Simulation summary

Crystal, Space group, Method, Total magnetic moment per atom [μB/atom]
ordered Hg0.75Zn0.25S, #215, r²SCAN, 0.00
α-gallium oxyhydroxide, #62, r²SCAN, 0.00
perovskite manganese titanate, -, r²SCAN, 0.00
Sb4Se3SI4, #6, r2SCAN+rVV10, 0.00